Computed values

Task: estimate the r2SCAN result for ZrNbCGe in P-3m1, trigonal.
Answer: mean density of states in a window of roughly ±0.2 eV centred on E_F 0.369 states/eV per atom

Task: estimate the OFR2 result for SrMgPd2Zn2 in P-3m1, trigonal.
Answer: mean density of states in a window of roughly ±0.2 eV centred on E_F 0.415 states/eV per atom

Task: estimate the BEEF-vdW result for PtZn2Ge in P63/mmc.
Answer: mean density of states in a window of roughly ±0.2 eV centred on E_F 0.187 states/eV per atom

Task: estimate the HSE06 result for Fe3Ag3O4 in R-3m (on the lattice of Ag3Au3O4).
Answer: mean density of states in a window of roughly ±0.2 eV centred on E_F 0.183 states/eV per atom, spin polarization ratio near the Fermi energy -99.81 % and max. atomic spin moment m_s 3.270 μ_B

Task: estimate the GFN1-xTB (tight binding) result for Ge9C in R3m, rhombohedral (+0.8% uniaxial strain along [0001]).
Answer: mean density of states in a window of roughly ±0.2 eV centred on E_F 0.123 states/eV per atom, E(ε) − E(0) 0.467 meV per atom and longitudinal stress in uniaxial tension (+) or compression (−) 0.907 GPa

Q: What does r2SCAN give for gamma-MoC (+1% biaxial strain in the (0001) plane)?
A: The mean density of states in a window of roughly ±0.2 eV centred on E_F is 0.203 states/eV per atom, the mean Fermi speed is 5.764 10⁵ m/s, the E(ε) − E(0) is 4.971 meV per atom and the mean in-plane normal stress in the tension-positive convention is 7.563 GPa.

Task: estimate the AM05 result for MgNi2Al in P4/mmm, tetragonal (+0.75% uniaxial strain along [110]).
Answer: mean density of states in a window of roughly ±0.2 eV centred on E_F 0.534 states/eV per atom, mean Fermi speed 4.960 10⁵ m/s, E(ε) − E(0) 0.171 meV per atom and longitudinal stress in uniaxial tension (+) or compression (−) 1.096 GPa

Q: What does PBEsol give for NiAs-type VS in P63/mmc?
A: The mean density of states in a window of roughly ±0.2 eV centred on E_F is 0.710 states/eV per atom and the mean Fermi speed is 3.792 10⁵ m/s.

Task: estimate the OFR2 result for TiCuAl2 in R3m.
Answer: mean density of states in a window of roughly ±0.2 eV centred on E_F 0.402 states/eV per atom

Task: estimate the PBEsol result for Fe3Cu4Ga in P4/mmm, tetragonal.
Answer: mean density of states in a window of roughly ±0.2 eV centred on E_F 0.652 states/eV per atom, spin polarization ratio near the Fermi energy -53.62 %, G_VRH 67.46 GPa, Young's modulus (Voigt–Reuss–Hill average) 178.7 GPa, elastic modulus C11 212.1 GPa and elastic modulus C12 149.3 GPa

Task: estimate the HSE06 result for KSe8 in I-4m2.
Answer: mean density of states in a window of roughly ±0.2 eV centred on E_F 0.323 states/eV per atom

Task: estimate the HSE06 result for Ba2ScHfO6 in Fm-3m, cubic.
Answer: mean density of states in a window of roughly ±0.2 eV centred on E_F 0.524 states/eV per atom

Task: estimate the HSE06 result for Pt6InAl in P4/mmm, tetragonal.
Answer: mean density of states in a window of roughly ±0.2 eV centred on E_F 0.570 states/eV per atom, G_VRH 79.60 GPa, Young's modulus (Voigt–Reuss–Hill average) 214.3 GPa, elastic modulus C11 313.4 GPa, elastic modulus C12 198.4 GPa and elastic modulus C13 186.9 GPa

Task: estimate the r2SCAN result for Hf3Zn2Sn in P4/mmm, tetragonal.
Answer: mean density of states in a window of roughly ±0.2 eV centred on E_F 0.627 states/eV per atom, directionally averaged bare plasma frequency 4.073 eV, Drude plasma frequency for light polarized in the basal plane 4.602 eV, intraband plasma energy for polarisation parallel to the c axis 2.721 eV, direction-averaged ρλ 14.95 10⁻¹⁶ Ω m² and product of resistivity and electron mean free path in the ab plane 11.68 10⁻¹⁶ Ω m²

Q: What does HSE12 give for TiIr2Au in P4/mmm, tetragonal?
A: The mean density of states in a window of roughly ±0.2 eV centred on E_F is 0.522 states/eV per atom and the mean Fermi speed is 4.402 10⁵ m/s.

Q: What does PBEsol+SOC give for RuCu2Ag in P3m1?
A: The mean density of states in a window of roughly ±0.2 eV centred on E_F is 0.824 states/eV per atom.